First-principles data

When Ti$_\text{i}$ in ordered Hf$_{0.5}$Zr$_{0.5}$O$_2$ (Cmmm) is calculated with DD-RSH-CAM (remark: a lower state may be missing; less sure for a partly filled d or f shell; this method missed its lab check), the (+/-) thermodynamic transition level above the valence band edge is 5.94 eV and the (+/-) thermodynamic transition level below the conduction band edge is 0.51 eV.
We ran r2SCAN on an In atom (bonded to 5 O; 3.85 Å from the defect) at interstitial H (charge -1; as H on metal; nearest metals Ga at 1.6 Å, Ga at 2.0 Å, Ga at 2.8 Å, In at 3.2 Å and In at 3.2 Å) in In-Ga-O in the amorphous phase (In:Ga at. ratio 1:1) (remark: not checked against measurements; a learned potential made the glass; usually not the lowest form at this charge; without the cell's charged background, about 0.2 eV higher per unit of positive charge; with the core hole its sign may differ) and found that its In 1s binding energy shift in the initial-state approximation, relative to the In mean in the pristine film is 0.21 eV and its change in the atom's initial-state In 1s binding energy on introducing the defect is 0.01 eV.
When the reaction NH2* + benzotriazole → C6H4N3* + NH3 on amorphous Si$_3$N$_4$ with surface densities of 4.3 NH$_2$ and 4.3 NH per nm² (cell footprint 1.16 nm², gas pressure set to 10 Pa) is calculated with transition-state theory on r²SCAN+rVV10 (remark: this method missed its lab check on sticking probabilities; its edge-sharing tetrahedra may be unusually reactive; one patch of a glass that a learned potential made; the saddle may be that of another motion; the slab has a lower form), the log10(net TOF / s⁻¹) at 150 °C, without competing reactions is -2.2, the log10(net TOF / s⁻¹) at 250 °C, without competing reactions is -1.8, the log10(net TOF / s⁻¹) at 350 °C, without competing reactions is -1.6 and the log10(net TOF / s⁻¹) at 450 °C, without competing reactions is -1.3.
We ran HSE06 (relaxed in HSE06) on interstitial H in non-crystalline Ga-Zn oxide of metal ratio Ga:Zn = 1:5 (model 6 (150 atoms/cell), Fermi level at E$_C$, reservoir ½H$_2$) (remark: a learned potential made the glass; the activation energy is too high, to judge by measurements) and found that its sum of the lowest formation energy and the long-range migration barrier, charge +1 is 0.47 eV.
When calcium and hafnium co-doped Al$_{0.75}$Sc$_{0.25}$N, hexagonal BN-like polymorph with planarity enforced, 2.08% and 2.08% of cation sites respectively (cell and ions relaxed to zero stress, single Al$_{34}$Sc$_{12}$HfCaN$_{48}$ SQS cell) is calculated with r²SCAN+rVV10, the effective coordination number around Hf is 4.9, the average bond distance of Hf to its bonded neighbors is 2.080 angstrom, the effective coordination number around N is 4.5 and the average bond distance of N to its bonded neighbors is 2.005 angstrom.
When interstitial carbon near the interfaces of SiO$_2$ on the polar basal faces of 4H-SiC (0.9 Å into the amorphous SiO2 from interface 1, the Si face, (0001), of 4H-SiC against SiO2, bonded to 1 C + 1 O + 1 Si at charge +2, bonded to 1 C + 2 Si at charge -2) is calculated with HSE06 (remark: one site in one model; the defect moves or rebonds away from this site; this method missed its lab check; includes rebonding), the mass-weighted displacement ΔQ between charge states +2 and +1 is 8.1 amu^½ Å.
We ran PBEsol on r²SCAN+rVV10 geometries on a wurtzite Al$_{0.67}$Sc$_{0.33}$N(0001) film sandwiched between two Pt(111) electrodes under short-circuit boundary conditions (10 cation layers thick, ordered alloy with minority cations in zigzag chains, fcc Pt strained to match the film, abrupt interfaces, single domain) (remark: not checked against measurements) and found that its out-of-plane electric field E$_z$ inside the film (negative if antiparallel to P) is 1.3 MV/cm.
When the gas-phase dissociative electron attachment e⁻ + AlMe2(NHMe) → AlMe(NHMe) + CH3⁻ is calculated with ωB97M-V//ωB97X-D3(BJ) (remark: not checked against measurements), the 0 K thermochemical threshold energy is 3.63 eV.
When gaseous Ta(NEtMe) (name: (ethylmethylamido)tantalum) is calculated with ωB97M-V//ωB97X-D3(BJ), the ΔE$_{relax}$ (anion, neutral geometry → anion geometry) is -0.05 eV.
We ran r²SCAN-D4/SMD//B3LYP-D4 on the HF-aided breaking of the Si-F bond of SiH$_3$-F by H2O under aqueous conditions (3 additional explicit water molecules, 1 M etchant, associative mechanism) (remark: this method missed its lab check) and found that its free energy of the pre-reaction complex with respect to the isolated reactants at 25 °C is 25.9 kJ/mol, its free energy of the adduct intermediate relative to the isolated reactants at 25 °C is 22.6 kJ/mol, its G$_{rel}$ of the second TS (Si–F bond rupture with 5 H transfers, 25 °C, isolated reactants = 0) is 56.5 kJ/mol and its ΔG of the product complex vs. separated reactants (25 °C) is 35.0 kJ/mol.
We ran rev-vdW-DF2 on Al(acac)(CH3)2 adsorbed on Al-terminated θ-CuAl2(001) (acac: acetylacetonate) (remark: this method missed its lab check on binding energies) and found that its adsorption free energy in the harmonic approximation at 200 °C and 10 Pa is -0.36 eV, its adsorption free energy in the harmonic approximation at 300 °C and 10 Pa is -0.02 eV and its adsorption free energy in the harmonic approximation at 400 °C and 10 Pa is 0.31 eV.
When an O atom (bonded to 1 In and 2 Zn; 3.77 Å from the defect) at an O vacancy holding two H (charge +2; as one H on metal and a hydroxyl; the missing O was bonded to 3 In; nearest metals In at 2.0 Å, In at 2.1 Å, In at 2.3 Å, Zn at 3.1 Å and In at 3.2 Å) in a-InGaZnO$_4$ is calculated with r2SCAN (remark: such values missed their lab check; a learned potential made the glass; the sign means little, as η is near 1), the ¹⁷O quadrupolar coupling constant C_Q is 5.55 MHz and the EFG tensor asymmetry is 0.93.
We ran r²SCAN + Boltzmann transport on D022 Al3Hf(112) under a thin melt-quenched SiO2 layer (39×10¹⁸ atoms/m² layer, arithmetic mean of 2 samples, lateral supercell area 116 Å²) (remark: this method missed its lab check on pure metals; a learned potential made the layer) and found that its fraction of drift momentum lost in surface scattering, 1 - p (0 if specular) is 0.894, its resistivity increase due to surface scattering times film thickness, per surface, for thick films, averaged over the direction of current flow is 23.68 μΩ cm nm, its one surface's contribution to (ρ − ρ$_0$)d in a thick film with current along [11$\bar{1}$] is 27.92 μΩ cm nm and its one surface's contribution to (ρ − ρ$_0$)d in a thick film with current along [1$\bar{1}$0] is 19.43 μΩ cm nm.
We ran transition-state theory on optB88-vdW//r²SCAN+rVV10 on the reaction O-H* + HfCp2Cl2 → O-Hf(C5H5)2Cl* + HCl (HfCp2Cl2 = dichlorobis(cyclopentadienyl)hafnium) on model SiOCH: methylated a-SiO$_2$, 2.8 Si-CH$_3$ nm⁻², 1.4 OH nm⁻² (cell footprint 1.45 nm², gas pressure set to 10 Pa) (remark: r2SCAN+rVV10 missed its lab check on sticking probabilities; one patch of a glass that a learned potential made; the slab may have a lower form) and found that its log10(net TOF / s⁻¹) at 150 °C, without competing reactions is 2.1, its log10(net TOF / s⁻¹) at 250 °C, without competing reactions is 1.2, its log10(net TOF / s⁻¹) at 350 °C, without competing reactions is 0.6 and its log10(net TOF / s⁻¹) at 450 °C, without competing reactions is 0.2.
We ran PBEsol + transition-state theory with r²SCAN vibrations on the Al-Lu compound Al$_3$Lu (Pm$\bar{3}$m) (off-stoichiometric, +0.2 at.% Al) (remark: the same calculation in r2SCAN missed its lab check on diffusion in compounds; a lower path may exist) and found that its Arrhenius activation energy of the Lu net-transport diffusion coefficient (not the tracer one) at 300 °C is 3.50 eV, its log₁₀(D / cm² s⁻¹) for net Lu transport at 100 °C (non-tracer) is -48.8, its log₁₀(D / cm² s⁻¹) for net Lu transport at 300 °C (non-tracer) is -32.4 and its log₁₀(D / cm² s⁻¹) for net Lu transport at 400 °C (non-tracer) is -27.8.
When the reaction Ti(NMe2)4 → C8H23N4Ti* + H* (by C-H scission; Ti(NMe2)4 = tetrakis(dimethylamido)titanium) on clean (0001) facet of Ru (slab cell with a surface area of 1.01 nm²) is calculated with RPBE//r²SCAN+rVV10 (remark: not checked against measurements), the E(adsorbed products) − E(separated reactants) is 0.14 eV.